Computed values

compound & symmetry & system & method & remark & result \\
\hline
Si & Fd$\bar{3}$m & As replacing Si at a full screw dislocation, Burgers vector 1/2⟨110⟩, line along ⟨110⟩, core structure: glide set, reconstructed with a double period, one defect per 15.4 Å of line & r2SCAN meta-GGA & - & distance from As to its nearest atom (at the core, charge +1) 2.38 Å; Löwdin charge of As (at the core, charge +1) 0.03 e; distance of its best site from the core's centre (charge +1) 2.9 Å; excess Voronoi volume of its best site in the clean core (charge +1) -0.7 % \\
GaAs & F$\bar{4}$3m & As_Ga substitutional defect in the Ga core of a pure-edge Lomer dislocation, Burgers vector 1/2⟨110⟩, line along ⟨110⟩, glide plane (001), core structure: 5/7 ring, one defect per 16.0 Å of line & r2SCAN meta-GGA & the crystal between the cell's cores is strongly sheared & distance from As to its nearest atom (at the core, charge +2) 2.44 Å; Löwdin charge of As (at the core, charge +2) 0.22 e; distance of its best site from the core's centre (charge +2) 2.1 Å; excess Voronoi volume of its best site in the clean core (charge +2) 1.9 % \\